Ba4AuGa (P4/mmm, #123); DFT (r2SCAN); phonon-limited basal-plane resistivity at 300 K: 68.26 μΩ-cm; ρc (phonon-limited, 300 K): 108.5 μΩ-cm; λep: 0.586; conduction-electron mean free path at 300 K: 3.231 nm